Formula & Space group & System & Theory & Remark & E_f [eV/atom] & experimental value \\
\hline
NiCoSn4 & I422 & - & optB86b-vdW & - & -0.16 & - \\
RuPd4CoSi3 & Amm2 & - & optB86b-vdW & doubtful: it includes the strain energy of another functional's geometry & -0.50 & - \\
Sc5YGaN7 & R3m & - & r2SCAN meta-GGA & - & -1.86 & - \\
Si2C3 & Imm2 & - & optB88-vdW & doubtful: it includes the strain energy of another functional's geometry & 0.48 & - \\
Pd12AuPb3 & P4/mmm & - & PET-OMat-S (machine-learned potential) & - & -0.23 & - \\
HgHF & P4/nmm & - & PBEsol+D3 & - & -0.44 & - \\
BaSrZn2Sn2 & P-3m1 & - & rMS-RPBEl & doubtful: it includes the strain energy of another functional's geometry & -0.54 & - \\
Pd2Sn3 & P6_3/mmc & - & DFT (PBEsol) & - & -0.48 & - \\
KAgPbSe2 & P2/c & - & r2SCAN meta-GGA & - & -0.66 & - \\
Ta3Zr2CN4 & P3m1 & - & DFT (PBEsol) & - & -1.16 & - \\
Pt2S2SeTe & Cm & - & MS-PBEl & doubtful: it includes the strain energy of another functional's geometry & -0.28 & - \\
Ta2MnRu & P4/mmm & - & DFT (PBEsol) & - & -0.30 & - \\
CrCoGe & P-62m & - & MS-PBEl & doubtful: it includes the strain energy of another functional's geometry & -0.10 & - \\
Mg4CdHgS6 & P2/m & - & r2SCAN meta-GGA & - & -1.23 & - \\
Mg2TiSiN4 & Pmc2_1 & - & vdW-DF-cx & doubtful: it includes the strain energy of another functional's geometry & -1.47 & - \\
Hf2Pd2GaBi & P-4m2 & - & SCAN & doubtful: it includes the strain energy of another functional's geometry & -0.71 & - \\
Ta3Ru4Zn & R-3m & - & r2SCAN meta-GGA & - & -0.47 & - \\
Ce2NiRh5B2 & I4/mmm & - & MACE-MPA-0 (machine-learned potential) & - & -0.72 & - \\
MgZr4N5 & Immm & - & r2SCAN+SOC & doubtful: it includes the strain energy of another functional's geometry & -1.82 & - \\
AlB3N2P2 & Pmm2 & - & DFT (PBEsol) & - & -0.37 & - \\
BaPbSn2O6 & P4/mmm & - & DFT-LDA & doubtful: it includes the strain energy of another functional's geometry & -2.16 & - \\
Mn2CrSnS6 & R3 & - & DFT (PBEsol) & - & -0.55 & - \\
MnCoLi2 & P4/mmm & - & HSE06 hybrid DFT & doubtful & 0.14 & - \\
CoPdSi & P4/nmm & - & SevenNet-0 (machine-learned potential) & - & -0.63 & - \\
BaSbAsO6 & P312 & - & HSE06 hybrid DFT & doubtful: it includes the strain energy of another functional's geometry & -1.90 & - \\
Ti2TaMoC3 & P-1 & P-1 ordered phase, 80% dissimilar pairs & r2SCAN meta-GGA & - & -0.75 & - \\
NbCo3Al2 & P4/mmm & - & DFT (PBEsol) & - & -0.47 & - \\
germanium disulfide (GeS2) & P3_121 & - & r2SCAN meta-GGA & doubtful: it includes the strain energy of another functional's geometry & -0.32 & GeS2 (phase not stated): formation enthalpy -125.4 kJ/mol (298 K) \\
Hf3CN2 & C2/m & C2/m ordered phase, 50% dissimilar pairs & DFT-LDA & doubtful: it includes the strain energy of another functional's geometry & -1.84 & - \\
MgPbSnS3 & P3m1 & - & BEEF-vdW & - & -0.82 & - \\
AlPSSe3 & P1 & - & DFT (PBEsol) & - & -0.41 & - \\
NbAu6Zn & P4/mmm & - & DFT-LDA & - & -0.03 & - \\